Within r2SCAN+D3(BJ), AsClTe in P3m1 is found to have an energy of formation of -0.40 eV/atom.